{"compound": "gas-phase reaction Zn(OSiMe3)2 → Zn(OSiMe3) + OSiMe3", "method": "PBE0-D3(BJ)", "Zn-O distance to the leaving ligand in the reactant [Å]": 1.741, "total Wiberg-Mayer bond order to the leaving ligand": 0.46, "relaxed force constant of the bond that breaks [N/m]": 389, "Bader charge on the leaving ligand in the reactant [e]": -0.63, "electronic dissociation energy to unrelaxed fragments [kJ/mol]": 429}
{"compound": "the gas-phase reaction Zn(OH) → Zn + OH", "method": "PBE0-D3(BJ)", "Zn-O distance to the leaving ligand in the reactant [Å]": 1.813, "total Wiberg-Mayer bond order to the leaving ligand": 0.51, "relaxed force constant of the bond that breaks [N/m]": 268, "Bader charge on the leaving ligand in the reactant [e]": -0.61, "electronic dissociation energy to unrelaxed fragments [kJ/mol]": 183}